Simulation summary

Task: estimate the r2SCAN shifted to the HSE06 gap result for trigonal Rb2RhAgH6 (space group P-3m1).
Answer: onset of direct absorption at 1 per μm 3.72 eV, calculated onset above band gap 0.35 eV, onset of direct absorption at 10 per μm 3.77 eV, direct absorption at 589 nm 0.00 per μm and efficiency of an ideal solar cell 0.5 μm thick by direct absorption 0.8 %

Q: What does r2SCAN+rVV10 give for trigonal CsTlCeBr6 (space group P-31c)?
A: The mean Bader charge (Cs) is 0.87 e, the mean Bader charge (Tl) is 0.72 e, the mean Bader charge (Ce) is 2.05 e and the mean Bader charge (Br) is -0.61 e.